DFT results

Formula & Case & Method & Remark & Result \\
\hline
amorphous SiO2 bearing 2.1 trimethylsiloxy (OSiMe3) groups and 2.1 OH per nm² & C atom (in C7H6O; bonded to 3 C) of reacted benzaldehyde (turned into C8H9O (with CH3 from the slab, on Si)), coverage 0.69 per nm² & r2SCAN+rVV10 & one small patch, and a learned potential made the glass; the surface is metastable, as it has a lower form; other products may be lower & shortest bond length C-C 1.39 Å; longest bond length C-C 1.51 Å; height above the adsorbate-free surface's top heavy atom 0.1 Å \\
Si(110):H with a single H on every topmost Si atom & C atom (in C5H3F6O2; bonded to 2 C and O) of reacted hexafluoroacetylacetone (enol) (turned into C5H3F6O2 (with H from the slab, on Si)), coverage 0.80 per nm² & r2SCAN+rVV10 & other products may be lower & shortest bond length C-C 1.34 Å; longest bond length C-C 1.51 Å; bond length C-O 1.34 Å; height above the adsorbate-free surface's top heavy atom 3.5 Å \\